1. Li4H2O2BrCl (Pm): r2SCAN+D3(BJ)-ATM relative permittivity ε_r (electronic contribution, averaged over directions) 2.779, long-wavelength index of refraction (isotropic average) 1.667
2. AuSbO2 (P2_1/m): r²SCAN relative permittivity ε_r (electronic contribution, averaged over directions) 6.984, long-wavelength index of refraction (isotropic average) 2.643
3. ScSb2Se3SBr (Cm): GGA-PBEsol (remark: doubtful) relative permittivity ε_r (electronic contribution, averaged over directions) 11.51, long-wavelength index of refraction (isotropic average) 3.392
4. ScGaZnO4 (R3m), on the lattice of InGaZnO4: r2SCAN+D3(BJ) relative permittivity ε_r (electronic contribution, averaged over directions) 4.081, long-wavelength index of refraction (isotropic average) 2.020, double refraction (n_e − n_o) -0.026
5. KLuPo2 (P6_3/mmc): SG4 (remark: doubtful) relative permittivity ε_r (electronic contribution, averaged over directions) 8.524, long-wavelength index of refraction (isotropic average) 2.920
6. Na3TaSe3S (Cm): GGA-PBEsol relative permittivity ε_r (electronic contribution, averaged over directions) 3.808, long-wavelength index of refraction (isotropic average) 1.951
7. CsCl2 (C2/m), on the lattice of CsBr2: HLE16 relative permittivity ε_r (electronic contribution, averaged over directions) 2.408, long-wavelength index of refraction (isotropic average) 1.552
8. CsZnI3 (Cmc21): r2SCAN+D3(BJ)-ATM relative permittivity ε_r (electronic contribution, averaged over directions) 3.378, long-wavelength index of refraction (isotropic average) 1.838
9. LaGaOSeS (P2_1/m): GGA-PBEsol relative permittivity ε_r (electronic contribution, averaged over directions) 7.846, long-wavelength index of refraction (isotropic average) 2.801
10. PbZnSeTe (Cc): GGA-PBEsol (remark: doubtful) relative permittivity ε_r (electronic contribution, averaged over directions) 14.16, long-wavelength index of refraction (isotropic average) 3.763
11. MgCdZnTe3 (R3m): GGA-PBEsol (remark: doubtful) relative permittivity ε_r (electronic contribution, averaged over directions) 7.686, average lattice thermal conductivity at room temperature 4.345 W/(m K), lattice thermal conductivity perpendicular to the c axis at room temperature 4.736 W/(m K), κ_L along the c axis at room temperature 3.563 W/(m K), directionally averaged lattice thermal conductivity at room temperature without isotope scattering 4.439 W/(m K), long-wavelength index of refraction (isotropic average) 2.772
12. Zn6S3TeSe2 (C2): GGA-PBEsol relative permittivity ε_r (electronic contribution, averaged over directions) 7.099, long-wavelength index of refraction (isotropic average) 2.664